Calculated properties

CaRbCO3F in P-6m2, (11-20)-oriented surface, 5.1 Å slab
functional: HSE12
ionization energy: 6.97 eV

Ag2CO3 in P21/m, Ru substituting for Ag, 1 in 12
functional: SCAN+rVV10
remark: doubtful: differences from other cells or methods may come from unequal k-meshes, smearings or other settings
largest spin moment on one atom: 2.159 μB

Zn2BaSi2 in I4/mmm, (100)-oriented surface, 8.9 Å slab
functional: DFT-r2SCAN
density of states within about 0.2 eV of the Fermi level: 0.198 states/eV per atom

Ga3In2P2Sb3 in Cm
functional: DFT-PBEsol
lowest optical phonon at the zone centre (negative if imaginary): 36.24 cm⁻¹